Zr2PS2 (space group R-3m, no. 166) | r²SCAN | bulk resistivity at room temperature 103.7 μΩ cm
Fe8Ir (space group R-3) | r²SCAN | formation energy per atom -0.08 eV/atom
BiSb3Te6 (space group R3m, no. 160) | AMSET without the carriers' screening of phonons (r2SCAN's bands fitted to HSE06's, with spin-orbit coupling) | polar optical phonon scattering rate of holes in the pure crystal at 600 K 53.4 per ps
Gd2O3 (space group Ia-3) | r²SCAN | mass density 7.64 g/cm³ | energy relative to the most stable decomposition products -473 meV per atom | E_coh 7.03 eV/atom; vs observed: density 7.407 g/cm³ (291 K, pycnometry)